Formula & Space group & System & Theory & Remark & Result \\
\hline
bare Ru(0001) surface & - & C atom (bonded to 2 H and 2 C) of intact adsorbed Si(nPr)Cl3, 0.99 nm⁻² coverage & r²SCAN on r²SCAN+rVV10 geometries & at best metastable, as a reacted form is lower & Bader charge of C (ground state) 0.05 e; Bader charge of C (with the core hole, counting its charge) -1.06 e; adsorbate's gain of Bader electrons with the core hole (which overstates the charge transfer) 0.39 \\
the aqueous reaction H2O2 + Si(OH)3(SiH2OH) → H2O + Si(OH)3(OSiH2OH) & - & undissociated molecules at 1 mol/L in pure water, no explicit solvent & LC-ωPBE-D3(BJ)/SMD//B3LYP-D4 & checked against only a few measurements & Gibbs energy of reaction at 25 °C -570.2 kJ/mol \\
LaPd2Sb2 & P4/nmm & r2SCAN structure & PBEsol + Boltzmann transport with a constant relaxation time & the same calculation in r2SCAN missed its lab check on Hall coefficients for a constant mean free path & ordinary weak-field Hall coefficient at 295 K (negative if electron-like) (field along a) 5.86 ×10⁻¹⁰ m³/C; ordinary weak-field Hall coefficient at 295 K (negative if electron-like) (field along c) -2.54 ×10⁻¹⁰ m³/C; ordinary weak-field Hall coefficient at 295 K (negative if electron-like) (averaged over directions) 3.06 ×10⁻¹⁰ m³/C \\
CFClI + Br⁺ dissociation channel of isolated CFClBrI⁺ & - & - & ωB97M-V//ωB97X-D3(BJ) & not checked against measurements & dissociation energy at 0 K 4.43 eV \\
a single Cu adatom on two layers of pseudomorphic Pd on W(110) & - & - & r²SCAN+rVV10 & not checked against measurements; probably depends on the cell's size; the added element's arrangement is assumed & barrier for exchange with a surface atom 0.765 eV \\
CH$_3$C(C)CH$_3$ + O → CH$_3$C(C)CH$_2$ + OH reaction with all species adsorbed on Mo(110) & - & - & harmonic transition-state theory on RPBE//rev-vdW-DF2 & - & log10 of the forward rate constant in s⁻¹ (200 °C, per site at unit coverages) 0.3; log10 of the forward rate constant in s⁻¹ (300 °C, per site at unit coverages) 2.5; log10 of the forward rate constant in s⁻¹ (400 °C, per site at unit coverages) 4.1; log10 of the backward rate constant in s⁻¹ (300 °C, per site at unit coverages) 8.6 \\
missing O atom with F added, near the boundary of amorphous HfO$_2$ on amorphous InGaZn$_4$O$_7$ & - & depth in a-InGaZn$_4$O$_7$ = 0.9 Å, relative to interface 2 & HISS & one site in one model; not checked against measurements & binding energy (positive if bound) relative to a free F atom (charge +1 before and after) 5.96 eV; binding energy (positive if bound) relative to a free F atom (Fermi level at the CBM of amorphous InGaZn4O7) 4.77 eV \\
monoclinic hafnia & - & Se substitutional on O (SeO), charge 0, on the O site with 3 Hf at 2.04 to 2.14 Å, atom: Hf with 6 O at 2.03 to 2.26 Å and 1 Se at 2.65 Å, 2.6 Å from the defect & r²SCAN ΔSCF & such values missed their lab check, which had only other elements; the frozen core may make Hf's shifts 10 to 20% too large & core-level Hf 4f binding-energy shift (relative to the perfect crystal) -0.08 eV; initial-state part of the Hf 4f shift (relative to the perfect crystal) 0.13 eV; final-state (screening) part of the Hf 4f shift (relative to the perfect crystal) -0.21 eV \\
HfO$_2$:Nb,N (antipolar Pbca, Nb = 12.5% of cations, N = 6.25% of anions) & - & fully relaxed Hf$_{28}$Nb$_4$O$_{60}$N$_4$ supercell, one special quasi-random structure & DFT (LDA) & not checked against measurements & energy relative to the polar Pca21 phase -4.5 meV per formula unit \\
MoO$_2$Cl$_2$* dissociation into MoO$_2$Cl* and Cl* on the Si-terminated (112) surface of tetragonal MoSi$_2$ with 12.1 preadsorbed O atoms per nm² & - & in-plane cell area 1.24 nm² & harmonic transition-state theory on optB88-vdW//rev-vdW-DF2 & the same calculation in rev-vdW-DF2 missed its lab check on clean surfaces' barriers; the surface itself rearranges; the layer rearranges into a higher form than its reference, and a lower one may exist; the layer has a lower arrangement that the search missed; the saddle has no imaginary mode on a rigid slab; may include a further rebuilding of the surface; DFT didn't follow the whole path & log10 of the backward rate constant in s⁻¹ (300 °C, per site at unit coverages) -5.0 \\
β-Si3N4(0001) with 6.0 NH2 and 6.0 NH per nm² & - & reaction N-SiH2(NEt2)* + NH3 → N-SiH2(NH2)* + HNEt2 (co-reactant's ligand exchange; following N-H* + SiH2(NEt2)2 → N-SiH2(NEt2)* + HNEt2; the grafted Si is bonded to one NH of the surface), 1.50 nm² cell & HSE06-D3(BJ)//r²SCAN+rVV10 & not checked against measurements & adsorption energy before reaction (negative if bound) -0.30 eV; reaction energy (from the separated reactants to the separated products) 0.14 eV; reaction energy (from the separated reactants to the adsorbed products, before desorption) -0.23 eV; desorption energy of the gaseous product 0.37 eV \\
F at the coincidence interface of Mo(110) with Si-terminated 3C-SiC(111) & - & substituting for Mo 1.7 Å from the interface plane, one solute atom per 0.84 nm², matched at 6:5 surface cells, rotated by 19.5°, SiC strained by 2.3% and 0.2% & DFT (r2SCAN) & not checked against measurements; an idealized interface, with no sites tried inside the SiC & segregation energy from a substitutional site in bulk Mo (negative if bound) -2.42 eV \\
porous organosilicate glass (SiCOH) with two methyl groups to three Si (modelled as Si27C18O45H54) & - & reaction Si-CH3 + NH3 → Si-NH2 + CH4 of one molecule with one Si-CH3 bond, at one 1.84 Å bond picked as typical, with the attacked Si bonded to 3 O and 1 C, and the leaving C to 3 H and 1 Si at angles of 111°, 111° and 112° to the bond & PBE0-D3(BJ) on r²SCAN+rVV10 geometries & barely checked against measurements; the glass is a bond-switching model; probably about 0.2 eV too low, to judge by coupled cluster on molecules & transition-state energy (relative to the free gas and the empty glass) 2.31 eV; activation barrier (from the molecule's lowest state beside the bond) 2.58 eV \\
native oxide of molybdenum, modeled as amorphous MoO$_3$ with 4.1 OH per nm² & - & reaction RuO4 → RuO4 (which only trades O with the surface, and is left with no bond to it), supercell area 1.46 nm², p$_{gas}$ = 10 Pa & transition-state theory on rev-vdW-DF2//r²SCAN+rVV10 & this method missed its lab check on sticking probabilities; a product has no bond to the surface, and might desorb; an upper limit; from a constrained structure, not a true saddle; one patch of a glass that a learned potential made; with estimated vibrations & log10 of the reverse rate constant in s⁻¹ (250 °C) 3.4 \\
interstitial Cl in amorphous InGaZnO4 of low density (4.75 g/cm³) & - & Fermi level at the conduction band minimum, against ½Cl2 & DFT (r2SCAN) & a learned potential made the glass; not checked against measurements & standard deviation over sites of the formation energy (charge -1) 0.35 eV \\
germanium & - & N substitutional (NGe), -1 charge state, excluding phonon scattering by free carriers & PBEsol (partly with r²SCAN force constants) + T-matrix and Boltzmann transport & the same calculation in r2SCAN missed its lab check on dopants that give free carriers; from a small supercell, whose images affect the defect strongly; the host's gap nearly or wholly closes in this functional; the force constants are rough & threshold defect concentration (lowering the lattice thermal conductivity at 300 K by 10%) 2.9e+19 cm⁻³; threshold defect concentration (lowering the lattice thermal conductivity at 300 K by 50%) 4.1e+20 cm⁻³ \\
argutite (germania) & - & Al substitutional on Ge (AlGe), charge 0, spin 1/2, about Cs symmetry, nucleus: Ge with 6 O at 1.83 to 1.98 Å, 1.98 Å from the atom with the most spin & hybrid DFT (HSE06) & - & quadrupole coupling eQVzz/h of ⁷³Ge 22.7 MHz; field-gradient asymmetry η 0.33; net spin on the atom (in its Voronoi cell) -0.008 electrons; net s spin on the atom (in its PAW sphere) -0.002 electrons; net p spin on the atom (in its PAW sphere) -0.007 electrons; net d spin on the atom (in its PAW sphere) -0.002 electrons \\
bare TiN(100) & - & reaction Mo(PhEt)2 → C16H19Mo* + H* (by C-H scission, on the surface's metal atoms; Mo(PhEt)2 = bis(ethylbenzene)molybdenum) at a full inhibitor layer of ethanol (bound by EtOH → C2H5O* + ½ H2; 6.7 per nm²), 1.78 nm² cell, gas at 10 Pa & transition-state theory on r²SCAN+rVV10 & not checked against measurements; assumes that the H is carried off; its electronic state is in doubt; no saddle was found; other bonds change too; the products lie above the transition state; with estimated vibrations & log10 of the net rate per site in s⁻¹, ignoring competing reactions (150 °C) -21.5; log10 of the net rate per site in s⁻¹, ignoring competing reactions (250 °C) -17.6; log10 of the net rate per site in s⁻¹, ignoring competing reactions (350 °C) -14.9 \\
clean Al-terminated Al$_5$Mo(10$\bar{1}$1) surface (R$\bar{3}$c) & - & cut with its top layer 0.32 Å above the next (Al) layer, termination variant 1, primitive surface cell & PBEsol + Boltzmann transport & the same calculation in r2SCAN missed its lab check on pure metals & diffuseness 1 - p of electron scattering (share of drift momentum lost, 0 if specular) 0.907; added resistivity times thickness per surface of a thick film (averaged over current directions) 36.98 μΩ cm nm; added resistivity times thickness per surface of a thick film (current along [1-210]) 34.07 μΩ cm nm; added resistivity times thickness per surface of a thick film (current along [10-1-2]) 39.81 μΩ cm nm; diffuseness 1 - p of electron scattering (share of drift momentum lost, 0 if specular) (before relaxation) 0.806; added resistivity times thickness per surface of a thick film (if it were fully diffuse) 40.79 μΩ cm nm \\
α-cristobalite SiO2(101) with 4.9 single silanols per nm² & - & C atom (bonded to 3 H and Al; one of 2 alike) of intact adsorbed AlMe2F, coverage 0.61 per nm² & r²SCAN on r²SCAN+rVV10 geometries & - & Bader charge of C (ground state) -0.77 e; Bader charge of C (with the core hole, counting its charge) -1.36 e; adsorbate's gain of Bader electrons with the core hole (which overstates the charge transfer) 0.06 \\
La2O3 & P-3m1 & A-type structure, in shear on (0001) along [-12-10], other stresses relaxed & DFT (r2SCAN) & the structure may change to another form before the highest stress; the indices depend on the axes' setting, which may be turned 180° about c from the usual one & distance between the La-O neighbours that the load stretches most (at 24.5% shear strain) 3.630 Å; distance between the La-O neighbours that the load stretches most (at 28% shear strain) 3.766 Å; distance between the La-O neighbours that the load stretches most (at 31.5% shear strain) 3.892 Å; distance between the La-O neighbours that the load stretches most (at 35% shear strain) 4.005 Å; distance between the La-O neighbours that the load stretches most (at 38.5% shear strain) 4.108 Å; distance between the La-O neighbours that the load stretches most (at 42% shear strain) 4.198 Å \\
the reaction SiH3I* → SiH3* + I* on Si-terminated CoSi2(111) & - & - & rev-vdW-DF2 & - & Si-I distance in the transition state (breaking bond) 2.73 Å; magnitude of the transition state's imaginary frequency (rigid slab) 174 cm-1; net Bader charge on the adsorbate in the transition state -0.05 e; zero-point correction to the forward barrier -0.03 eV \\
electron-induced cleavage of a free Ta(GeH$_3$)Cl$_4$ molecule into neutral TaCl$_4$, the GeH$_3$⁺ fragment ion and 2 outgoing electrons & - & - & ωB97M-V//ωB97X-D3(BJ) & not checked against measurements & thermochemical threshold energy at 0 K 9.59 eV \\
vanadium trialuminide & I4/mmm, #139 & vanadium-on-aluminum-site plus aluminum monovacancy pair, D0₂₂ phase & RPBE + transition-state theory with r²SCAN vibrations & the same calculation in r2SCAN missed its lab check on diffusion in compounds; uses lower magnetic states in which it wasn't relaxed & log10 of the defect's own diffusion coefficient in cm²/s at 300 °C (in the basal plane) -11.9 \\